Simulation summary

crystal, symmetry, system, theory, result
B7 Nb6 Pt1, #15, distant pair, optB88-vdW, DOS near EF (about ±0.4 eV) 0.364 states/eV per atom
Cu1 Pt1 Zr4, -, "thin film exposing the (100) face, ca. 10 Å thick", PBEsol, vacuum work function 3.4 eV
Al2 In6 O8 Pt1, #225, -, HISS+SOC, VRH shear modulus G 70.22 GPa; Young's modulus (Voigt–Reuss–Hill average) 184.0 GPa; elastic tensor component C11 294.8 GPa; elastic tensor component C12 94.62 GPa; elastic tensor component C44 55.22 GPa; maximum phonon frequency at Γ (simulation cell) 663.7 cm^-1
cubic antiperovskite PdCu3N, -, "Pt-on-Pd substitution (Pt_{Pd}), 1 out of 8", r2SCAN+SOC, substitution energy 0.5 eV